{"compound": "dissociation of adsorbed CoH(PF3)4 into adsorbed Co(PF3)4 and H on CH3-precovered Co/Si-terminated CoSi(100) (5.1 CH3/nm²)", "system": "surface cell area 1.56 nm²", "method": "RPBE//rev-vdW-DF2", "remark": "the barrier may be too high, as the path starts above the reactants' lowest state; the clean surface's value is doubtful", "change in apparent activation energy relative to the clean surface, both measured from the gas phase [eV]": 1.20}
{"compound": "MoCl5* → MoCl4* + Cl* on Mo(321) precovered with 7.2 CO/nm²", "system": "surface cell area 1.11 nm²", "method": "optB88-vdW//rev-vdW-DF2", "remark": "the same calculation in rev-vdW-DF2 missed its lab check on clean surfaces' barriers; the layer rearranges into a higher form than its reference, and a lower one may exist; the clean surface's value is doubtful", "change in apparent activation energy relative to the clean surface, both measured from the gas phase [eV]": 2.63}
{"compound": "the reaction H2* → 2 H* on Ir(111) precovered with 2.5 Me-amd per nm²", "system": "1.61 nm² cell, Me-amd: N,N'-dimethylacetamidinate", "method": "optB88-vdW//rev-vdW-DF2", "remark": "the same calculation in rev-vdW-DF2 missed its lab check on clean surfaces' barriers; the saddle is mainly another motion than the bond's breaking; the clean surface's cell may differ in width; the clean surface's value is doubtful", "change in apparent activation energy relative to the clean surface, both measured from the gas phase [eV]": 0.12}
{"compound": "reaction Rh(EtCp)(cod)* → Rh(cod)* + (EtCp)* on Rh(111) precovered with 5.7 NH per nm²", "system": "1.57 nm² cell, cod: 1,5-cyclooctadiene", "method": "rev-vdW-DF2", "remark": "this method missed its lab check on clean surfaces' barriers; the clean surface's value is doubtful; the saddle is mainly another motion than the bond's breaking; it binds differently on the clean surface", "change in apparent activation energy relative to the clean surface, both measured from the gas phase [eV]": 1.15}